When WMo3S4Se4 (No. 6) (-3% biaxial strain in the (001) plane) is calculated with GFN1-xTB (tight binding) (remark: doubtful: it relaxed to a cell whose proportions differ from the given one's by over 8%), the directional harmonic mean hole mass ⟨1/mh*⟩⁻¹ is 1.330 mₑ, the E_strained − E_unstrained is 19.79 meV per atom and the mean in-plane stress (negative in compression) is -5.978 GPa.